* MgCo6GaC2 [No. 225]: PBEsol+DMFT maximum long-time d-shell magnetic moment in the paramagnetic phase 0.326 Bohr magnetons, maximum equal-time d-shell moment 1.443 Bohr magnetons
* FeIn2Se4 [No. 121]: PBEsol+DMFT maximum long-time d-shell magnetic moment in the paramagnetic phase 3.313 Bohr magnetons, maximum equal-time d-shell moment 3.389 Bohr magnetons
* RuNi6Cu [No. 123], neutral ruthenium vacancy defect (Vac_Ru), cell size N_atoms = 32: PBEsol+DMFT maximum long-time d-shell magnetic moment in the paramagnetic phase 0.368 Bohr magnetons, maximum equal-time d-shell moment 1.571 Bohr magnetons
* Mg6Ir2Rh [P-3m1]: PBEsol+DMFT maximum long-time d-shell magnetic moment in the paramagnetic phase 0.032 Bohr magnetons, maximum equal-time d-shell moment 0.907 Bohr magnetons, quasiparticle mass enhancement 1/Z 1.014
* K2NiCl4 (100) [No. 139], film thickness 11.8 Å: PBEsol+DMFT maximum long-time d-shell magnetic moment in the paramagnetic phase 1.893 Bohr magnetons, maximum equal-time d-shell moment 1.921 Bohr magnetons
* ε-Fe3C, neutral oxygen at an interstitial site (O_i), cell size N_atoms = 24: PBEsol+DMFT maximum long-time d-shell magnetic moment in the paramagnetic phase 1.418 Bohr magnetons, maximum equal-time d-shell moment 2.176 Bohr magnetons
* Fe (11-20) [No. 191], film thickness 3.8 Å: PBEsol+DMFT maximum long-time d-shell magnetic moment in the paramagnetic phase 2.160 Bohr magnetons, maximum equal-time d-shell moment 2.572 Bohr magnetons
* Nb5Mn4Ru (110) [No. 123], film thickness 4.3 Å: PBEsol+DMFT maximum long-time d-shell magnetic moment in the paramagnetic phase 1.153 Bohr magnetons, maximum equal-time d-shell moment 2.295 Bohr magnetons, quasiparticle mass enhancement 1/Z 1.675
* Ir4Co5 [I4/mmm]: PBEsol+DMFT maximum long-time d-shell magnetic moment in the paramagnetic phase 0.495 Bohr magnetons, maximum equal-time d-shell moment 1.549 Bohr magnetons, quasiparticle mass enhancement 1/Z 1.583
* Ni2Al3 [I4/mmm]: PBEsol+DMFT maximum long-time d-shell magnetic moment in the paramagnetic phase 0.021 Bohr magnetons, maximum equal-time d-shell moment 0.928 Bohr magnetons, quasiparticle mass enhancement 1/Z 1.106
* Rh2CoAl3 [No. 123]: PBEsol+DMFT maximum long-time d-shell magnetic moment in the paramagnetic phase 0.256 Bohr magnetons, maximum equal-time d-shell moment 1.354 Bohr magnetons
* MoCo3Ge4 [R3]: PBEsol+DMFT maximum long-time d-shell magnetic moment in the paramagnetic phase 0.285 Bohr magnetons, maximum equal-time d-shell moment 1.726 Bohr magnetons, quasiparticle mass enhancement 1/Z 1.458
* ZrCo4Au [No. 216], neutral zirconium vacancy defect (Vac_Zr), cell size N_atoms = 24: PBEsol+DMFT maximum long-time d-shell magnetic moment in the paramagnetic phase 0.949 Bohr magnetons, maximum equal-time d-shell moment 1.639 Bohr magnetons
* TiFe3Al2 [P4/mmm], (101) surface, 10.9 Å film: PBEsol+DMFT maximum long-time d-shell magnetic moment in the paramagnetic phase 1.991 Bohr magnetons, maximum equal-time d-shell moment 2.416 Bohr magnetons, quasiparticle mass enhancement 1/Z 2.812
* MgPtCuIn [No. 216], copper-site nickel (Ni_Cu), substitution level 1/8: PBEsol+DMFT maximum long-time d-shell magnetic moment in the paramagnetic phase 0.126 Bohr magnetons, maximum equal-time d-shell moment 0.920 Bohr magnetons
* Sc2CoIn (110) [No. 123], film thickness 4.5 Å: PBEsol+DMFT maximum long-time d-shell magnetic moment in the paramagnetic phase 0.214 Bohr magnetons, maximum equal-time d-shell moment 1.477 Bohr magnetons, quasiparticle mass enhancement 1/Z 1.133
* NiSnSb2 [P3m1], (11-20) surface, 6.1 Å film: PBEsol+DMFT maximum long-time d-shell magnetic moment in the paramagnetic phase 0.168 Bohr magnetons, maximum equal-time d-shell moment 0.960 Bohr magnetons, quasiparticle mass enhancement 1/Z 1.200
* Li2FeBr4 [No. 65]: PBEsol+DMFT maximum long-time d-shell magnetic moment in the paramagnetic phase 3.881 Bohr magnetons, maximum equal-time d-shell moment 3.897 Bohr magnetons
* CuCNS [P63mc], Ni substituting for Cu, 1 in 8: PBEsol+DMFT maximum long-time d-shell magnetic moment in the paramagnetic phase 0.908 Bohr magnetons, maximum equal-time d-shell moment 1.058 Bohr magnetons
* TiCoP (010) [No. 62], film thickness 7.0 Å: PBEsol+DMFT maximum long-time d-shell magnetic moment in the paramagnetic phase 0.252 Bohr magnetons, maximum equal-time d-shell moment 1.608 Bohr magnetons, quasiparticle mass enhancement 1/Z 1.330
* Fe11Si5 [Pm-3m], Sn substituting for Fe (next to 8 Fe), 4.55% Sn: PBEsol+DMFT maximum long-time d-shell magnetic moment in the paramagnetic phase 2.390 Bohr magnetons, maximum equal-time d-shell moment 2.638 Bohr magnetons
* D019 Fe3Ga (10-10), film thickness 8.8 Å: PBEsol+DMFT maximum long-time d-shell magnetic moment in the paramagnetic phase 2.124 Bohr magnetons, maximum equal-time d-shell moment 2.506 Bohr magnetons
* Ni7Sn [No. 187], nickel-site gold (Au_Ni) (site 1 of 3), substitution level 1/21: PBEsol+DMFT maximum long-time d-shell magnetic moment in the paramagnetic phase 0.332 Bohr magnetons, maximum equal-time d-shell moment 1.048 Bohr magnetons
* Ti3Te, (111)-oriented slab, approximately 7 Å thick, with Zr on the outermost Ti sites: PBEsol+DMFT maximum long-time d-shell magnetic moment in the paramagnetic phase 0.294 Bohr magnetons, maximum equal-time d-shell moment 1.638 Bohr magnetons